Calculations on a two-dimensional structure of PbSe with HSE06@PBE (remark: doubtful) yield an electron affinity χ of 4.2 eV.

With HSE06@PBE, we obtain for SnGeSeTe (Pm) a theoretical electronic band gap of 0.8 eV.